r²SCAN gives Ti3ScN4 in Cmmm, orthorhombic a density of 5.14 g/cc, an energy relative to the most stable decomposition products of 11 meV per atom, an atomisation energy per atom of 6.65 eV atom⁻¹ and a DOS at EF of 0.38 per eV per atom.
r²SCAN gives Al4SrLi8 in I4/mmm, tetragonal a density of 1.62 g/cc, an energy relative to the most stable decomposition products of 20 meV per atom, an atomisation energy per atom of 2.35 eV atom⁻¹ and a DOS at EF of 0.33 per eV per atom.
r²SCAN predicts that Ti3PN in Cmcm, orthorhombic has a density of 4.98 g/cc, an energy relative to the most stable decomposition products of -53 meV per atom, an atomisation energy per atom of 5.99 eV atom⁻¹ and a DOS at EF of 0.42 per eV per atom.
r2SCAN+U predicts that MnGa2O4 (manganese gallate) in Imma, orthorhombic has a density of 5.74 g/cc and an energy relative to the most stable decomposition products of 66 meV per atom.
r²SCAN gives Ni16La7 in I-42m, tetragonal a density of 8.38 g/cc, an energy relative to the most stable decomposition products of -16 meV per atom, an atomisation energy per atom of 4.70 eV atom⁻¹ and a DOS at EF of 0.56 per eV per atom.
r²SCAN predicts that CdTeI in C2/m, monoclinic has a density of 5.21 g/cc, an energy relative to the most stable decomposition products of 20 meV per atom and an atomisation energy per atom of 2.06 eV atom⁻¹.
r2SCAN+rVV10 predicts that Ca3V2O8 (calcium orthovanadate) in C2/m, monoclinic has a density of 3.53 g/cc, an energy relative to the most stable decomposition products of -10 meV per atom and an atomisation energy per atom of 6.15 eV atom⁻¹. As measured, Ca3V2O8 (II, trigonal, R3c) has a density of 3.172 g/cm³.
r²SCAN gives Co24Fe5 in I-43m, cubic a density of 8.80 g/cc, an energy relative to the most stable decomposition products of 61 meV per atom, an atomisation energy per atom of 4.73 eV atom⁻¹ and a DOS at EF of 0.93 per eV per atom.
r²SCAN gives PdBa3NaO6 in R-3c, rhombohedral a density of 6.04 g/cc, an energy relative to the most stable decomposition products of -20 meV per atom, an atomisation energy per atom of 4.63 eV atom⁻¹ and a DOS at EF of 0.60 per eV per atom.
r²SCAN gives 3R-silver indium oxide a density of 7.17 g/cc, an energy relative to the most stable decomposition products of -31 meV per atom and an atomisation energy per atom of 3.98 eV atom⁻¹.
r2SCAN+U predicts that Na3Fe(PO4)2 in C2/c has a density of 3.31 g/cc and an energy relative to the most stable decomposition products of -15 meV per atom.
r2SCAN+rVV10 predicts that Ba2NaO in Cmme, orthorhombic has a density of 2.93 g/cc, an energy relative to the most stable decomposition products of -7 meV per atom, an atomisation energy per atom of 3.53 eV atom⁻¹ and a DOS at EF of 0.49 per eV per atom.